## tetragonal AlBAs2 [P-4m2, tetragonal]
r²SCAN results
volume: 18 Å³/atom

## tetragonal Ru2MoV3 [P4/mmm, tetragonal]
PET-OMAD-S (machine-learned potential) results
lowest optical phonon at the zone centre (negative if imaginary): 110.5 cm⁻¹